Simulation summary

indium(III) nitride (space group P6_3mc), (10-10) IDB*, 2% biaxial compressive strain in the plane, periodic repeat of 32 Å
functional: TASK on r²SCAN geometries
remark: not checked against measurements; a shift away from the gap comes only from the repetition
calculated band gap reduction: -0.006 eV
valence band maximum relative to that of the perfect crystal: 0.007 eV
ΔEc relative to the perfect crystal (positive = higher in energy): 0.013 eV

CH2OH on CH2CHCH2/Mo(110) at a precoverage of 2.7 CH2CHCH2/nm², surface cell area 1.12 nm²
functional: r²SCAN+rVV10//rev-vdW-DF2
remark: the same calculation in rev-vdW-DF2 missed its lab check on clean surfaces
formation energy w.r.t. CH4(g) + H2O(g) + H2(g): 0.86 eV
E_ads − E_ads(clean surface), positive if weaker: 0.39 eV

gas-phase ligand exchange RuCp2 + Al(CH3)3 → Ru(CH3)Cp + Al(CH3)2Cp
functional: r²SCAN-D4//ωB97X-D3(BJ)
remark: not checked against measurements
ΔH_rxn at 298 K: 290.8 kJ/mol

alpha-quartz SiO2 (space group P3221), vacancy of O, in its lowest form at each charge
functional: DFT-HSE06
remark: not checked against measurements
relaxation volume for q = +2, EF at the VBM: -4.4 Å3
V_rel (q = +2, EF = CBM): 29.3 Å3
dΔE_f/dε for (001) in-plane biaxial strain (positive in tension), q = +2, εF = 0 at the VBM: 19 meV/%
strain derivative of the defect formation energy for uniaxial stress along [100] (tensile strain positive), charge state +2, EF at the VBM, minimum over defect orientations: -12 meV/%
maximum strain derivative of the defect formation energy over orientations, uniaxial tension along [100], charge state +2, Fermi level at the VBM: 33 meV/%

bare Si(001)-2×1, band of the As-H stretch of AsH2 bonded to Ge (the higher in wavenumber of 2 such; one mode per cell) at the reacting site after the step AsH3(g) → AsH2* + H* (at neighbouring atoms of two dimers in one row (bare Ge and bare Ge)), cell area 2.4 nm²
functional: r²SCAN+rVV10
remark: the product may have lower forms
⟨d⟩ of the stretching bonds: 1.523 Å
longitudinal Cartesian force constant between the bonded atoms: 16.6 eV/Å²

wz-AlN, (0001) growth plane, -1% biaxial strain
functional: DFT-r2SCAN
remark: the same calculation in HSE06 missed its lab check
calculated VBM–CBM gap: 5.12 eV

reaction Mo((CH3)3CN)N* → MoN* + (CH3)3CN* on Mo/N-terminated β-Mo2N(001)
functional: optB88-vdW//rev-vdW-DF2
remark: this method puts whole depositions too far uphill; the program warned about an electronic state
ΔE of reaction with adsorbates at infinite separation: 0.46 eV

zinc-blende indium(III) arsenide, beryllium replacing indium (Be_In), -1 charge state, 1 × 10²⁰ defects per cm³, at 300 K within the relaxation time approximation, excluding scattering by free carriers
functional: PBEsol (partly with r²SCAN force constants) + T-matrix and Boltzmann transport
remark: the same calculation in r2SCAN missed its lab check on dopants that give free carriers; the defect's scattering is probably a little low; the host's gap nearly or wholly closes in this functional
phonon frequency f_50 at 50% of the accumulated κph: 0.93 THz
phonon mean free path (MFP) at which cumulative κ reaches 50% of the total: 330 nm

gas-phase reaction Al(iBu)3 + HF → Al(iBu)2F + isobutane
functional: ωB97M(2)//PBE0-D3(BJ)
remark: not checked against measurements; the reactants first form a complex; the barrier from the reactants' complex may be much higher
one-step activation enthalpy at 298 K relative to the separated reactants: -20.8 kJ/mol

hydrogen interstitial (H_i) in the vicinity of the bixbyite In2O3(001)–amorphous Al2O3 interface, amorphous Al2O3 layer, 4.9 Å away from interface 2, bonded to 1 oxygen when the charge is +1 and to 2 aluminum when it is -1
functional: DFT-r2SCAN
remark: one site in one model; one charge is only metastable; the same calculation in HSE06 missed its lab check
EV-referenced ε(+1/0) of bixbyite In2O3: 4.44 eV
EV-referenced ε(+1/-1) of bixbyite In2O3: 3.10 eV
EV-referenced ε(0/-1) of bixbyite In2O3: 1.76 eV

baddeleyite (zirconium dioxide), interstitial fluorine (F_i), total spin moment of 1 μB in the 0 charge state and 0 μB in the -1 charge state, with a metastable structure in the 0 charge state
functional: HISS
remark: the host also self-traps holes; from an extrapolated curve; such barriers missed their lab check, and real ones can be far lower
classical h⁺ capture barrier (CCD curve crossing, q_initial = -1): 0.00 eV

vacancy on the Lu sublattice at the Si-terminated (110) surface of CrB-type LuSi, without reconstruction, thermodynamically most stable termination
functional: DFT-PBEsol
remark: not checked against measurements; its lowest form is 2 × Si vacancy plus Lu vacancy plus 2 × Si adatom; a lower form of the defect may exist; uses lower magnetic states in which it wasn't relaxed
effective formation energy at 300 °C relative to the stoichiometric bulk crystal: 1.20 eV

aqueous conversion of [Zn(C3H6NO2)(H2O)4]⁺ (octahedral, singlet, ligand bound by 1 amine N and 1 carboxyl O) to [Zn(C3H6NO2)(H2O)5]⁺ (octahedral, singlet, ligand bound by 1 amine N), balanced by liquid water; ligand, in any protonation state: β-alaninate
functional: LC-ωPBE-D3(BJ)/SMD//B3LYP-D4 with no outer waters
remark: not checked against measurements
standard free energy change ΔG° at 25 °C: 34.9 kJ/mol

wurtzite-structure GaN containing 16.7 at.% calcium and 16.7 at.% hafnium relative to total cations, (0001) growth plane, +2% biaxial strain, disorder represented by a single quasi-random Ga32Ca8Hf8N48 supercell
functional: r²SCAN+rVV10
average Born effective charge of N perpendicular to the c axis: -2.78 e
Z*33(N), mean, with axis 3 along c: -2.93 e

dissociative electron ionisation of an isolated MoS2 molecule giving neutral MoS, S⁺ and 2 outgoing electrons
functional: CCSD(T)//ωB97X-D3(BJ)
remark: not checked against measurements; some of this molecule's thresholds have a large triples correction
thermochemical onset at 0 K: 14.97 eV

the reaction RuF2* → RuF* + F* on Ru/Si-terminated CsCl-type RuSi(110)
functional: harmonic transition-state theory on optB88-vdW//rev-vdW-DF2
remark: the same calculation in rev-vdW-DF2 missed its lab check on barriers
log10 of the forward rate constant in s⁻¹ at 200 °C: 9.5
log10 of the forward rate constant in s⁻¹ at 300 °C: 10.2
log10 of the forward rate constant in s⁻¹ at 400 °C: 10.7
lg(k_rev/s⁻¹) at 300 °C, site-normalised, unit coverages: 1.9

tetragonal (P42/nmc) Hf0.5Zr0.5O2 with Y on 6.25% of the cation sites and compensating vacancies on 1.56% of the O sites, clamped to the polar phase's (001) plane at +3% biaxial strain, in its own lowest orientation, one quasi-random Hf15Zr15Y2O63 cell
functional: DFT-r2SCAN
remark: not checked against measurements; the tetragonal cell is distorted, and is tetragonal only on average
min(apc, bpc, cpc): 5.102 Å
median of the three pseudocubic lattice parameters: 5.219 Å
longest pseudocubic lattice constant: 5.436 Å

CH3CH2CH3 adsorbed on Ni-terminated δ-Ni2Si(100) (axes b < a < c)
functional: rev-vdW-DF2
remark: this method missed its lab check on binding energies
ΔG_ads (harmonic approximation, 200 °C, 10 Pa): 0.60 eV
ΔG_ads (harmonic approximation, 300 °C, 10 Pa): 0.83 eV
ΔG_ads (harmonic approximation, 400 °C, 10 Pa): 1.06 eV

fourth intermediate in the aqueous cleavage of the Si-N bond of Si(NH2)2(OH)-NHSiH3 (a cluster model of silicon nitride) by water (helped by acetic acid), 3 further explicit waters, etchant at 1 mol/L, associative path; at this point: adduct
functional: ωB97M-V/SMD//B3LYP-D4
WBI of the Si–N bond to the leaving group: 0.67
IAO net charge q(Si) of the central atom: 1.75 e
IAO charge on the leaving N: -1.20 e

gas-phase reaction SiH3Et → SiH2 + C2H6
functional: CCSD(T)//PBE0-D3(BJ)
enthalpy of reaction at 298 K: 217.3 kJ/mol

O-site F dopant in amorphous InGaZnO (In/Ga/Zn = 3/2/1), charge +1, as a fluoride ion, with F bonded to Ga at 1.93 Å, Zn at 1.97 Å, In at 2.40 Å
functional: DFT-r2SCAN
remark: a learned potential made the glass
highest defect-mode frequency in the harmonic, fixed-host approximation: 433 cm^-1
net Bader charge of that fluorine atom: -0.79 e

bare Cu(111), reaction Hf(NMe2)4 → C8H23HfN4* + H* (by C-H scission; Hf(NMe2)4 = tetrakis(dimethylamido)hafnium) at a full inhibitor layer of thiophene (bound by thiophene → C4H3S* + ½ H2; 4.7 per nm²), less one molecule per cell,, 1.48 nm² cell, gas at 10 Pa
functional: transition-state theory on optB88-vdW//r²SCAN+rVV10
remark: not checked against measurements; with estimated vibrations
Arrhenius activation energy at 250 °C, relative to the adsorbed state: 1.22 eV
log10 of the first-order rate constant for reaction of the adsorbed species, in s⁻¹, at 250 °C: -1.8
log10 of the fraction of impinging molecules that react at 250 °C: -12.3

Al-doped polar orthorhombic HfO2 (Pca2₁) with Al on 6.25% of cation sites and charge-compensating vacancies on 1.56% of O sites, (111) growth plane, -1% biaxial strain, disorder represented by a single quasi-random Hf30Al2O63 supercell
functional: HSE06 on r²SCAN+rVV10 geometries
remark: not checked against measurements
calculated VBM–CBM gap (counting any defect levels): 5.50 eV

Pca2_1 Hf0.5Zr0.5O2 (111) slab in vacuum (4 cation layers), spontaneous polarization along c, Hf/Zr/Hf/Zr plane sequence, 1 OH⁻/45 Å² added to the + face, 1 H⁺/45 Å² to the − face
functional: r²SCAN+rVV10
remark: not checked against measurements
interlayer relaxation between cation layers 1 and 2 relative to the bulk (numbered from the positive polar surface): 0.4 %
interlayer relaxation between cation layers 2 and 3 relative to the bulk (numbered from the positive polar surface): -0.1 %
interlayer relaxation between cation layers 3 and 4 relative to the bulk (numbered from the positive polar surface): -0.4 %

a free-standing (110) film of 16 cation layers cut from rock salt (Fm-3m) GaN, bare
functional: r²SCAN+rVV10
remark: this method missed its lab check
bulk-referenced out-of-plane strain between cation planes 1 and 2 (labeled from the surface, two-face average): -0.1 %
bulk-referenced out-of-plane strain between cation planes 2 and 3 (labeled from the surface, two-face average): 13.7 %
bulk-referenced out-of-plane strain between cation planes 3 and 4 (labeled from the surface, two-face average): 18.8 %
bulk-referenced out-of-plane strain between cation planes 4 and 5 (labeled from the surface, two-face average): -7.8 %
bulk-referenced out-of-plane strain between cation planes 5 and 6 (labeled from the surface, two-face average): 4.0 %
bulk-referenced out-of-plane strain between cation planes 6 and 7 (labeled from the surface, two-face average): -2.3 %

bare Ir(111) slab, Ga atom (bonded to 3 C) of intact adsorbed GaMe3, adsorbate coverage of 0.98 per nm²
functional: r²SCAN ΔSCF on r²SCAN+rVV10 geometries
remark: its lab check passed, but had no case like this; its calibration, in a metal, may not carry over; at best metastable, as a reacted form is lower; a charge-transfer final state, so the main line may lie higher
Ga 2p3/2 core-level binding energy relative to EF (calibrated against one experimental peak): 1117.13 eV

Al-terminated CsCl-type NiAl(111) with 7.8 O atoms per nm², deposited at random and annealed, average of 2 samples, 128 Å² surface supercell
functional: LAK + Boltzmann transport
remark: the same calculation in r2SCAN missed its lab check on pure metals
diffusivity of surface scattering, 1 - p (0 if perfectly specular): 0.914
thickness-normalized surface resistivity contribution, Δρ·t per surface, thick film: 14.49 μΩ cm nm

rock-salt nickel hydride
functional: r²SCAN+rVV10//rev-vdW-DF2
remark: not checked against measurements
ΔfH at T = 298 K, harmonic, referenced to Ni(s) + H2(g) at p(H2) = 1 bar: -0.048 eV per atom

amorphous indium gallium zinc oxide with an atomic ratio of In:Ga:Zn = 3:1:2, hydroxyl's O at interstitial H (charge +1)
functional: LAK ΔSCF on r²SCAN geometries
remark: a learned potential made the glass; some sites aren't minima in HSE06; some sites include a lasting rearrangement of the glass
intersite spread in the chemical shift of the O 1s photoelectron binding energy (1σ, 22 sites): 0.36 eV

O vacancy near the amorphous SiO2/amorphous InGaZnO4 interface (model 2), depth in a-InGaZnO4 = 0.5 Å, relative to interface 2
functional: HISS
remark: one site in one model; a metastable level in HSE06; the same calculation in HSE06 missed its lab check
Et − Ev (+1/0), a-InGaZnO4: 2.29 eV

BH2OC(CH3)(CHC(CH3)(O)) adsorbate on Co(0001)
functional: r²SCAN+rVV10//rev-vdW-DF2
remark: the same calculation in rev-vdW-DF2 missed its lab check
E_ads (negative if bound): -1.91 eV
formation energy relative to BH3(g), H2O(g), CH4(g) and H2(g): 2.35 eV

gas-phase dissociative ionization e⁻ + TMCTS → C4H15O4Si4 (SMILES C[Si]1O[SiH](C)O[SiH](C)O[SiH](C)O1) + H⁺ + 2 e⁻, parent molecule: 2,4,6,8-tetramethylcyclotetrasiloxane
functional: ωB97M-V//ωB97X-D3(BJ)
remark: not checked against measurements
thermochemical onset at 0 K: 17.55 eV